First-principles data

moissanite-6H (SiC), point defect P$_{\mathrm{Si}}$ (site 3 of 3), substitution level 1/24
functional: HSE03
remark: doubtful
net spin moment of the cell: 0.500 μB
largest spin moment on one atom: 0.016 μB

GeSSe (P3m1), sheet, 1 layer
functional: HSE06 hybrid DFT
remark: doubtful
ionization energy: 6.07 eV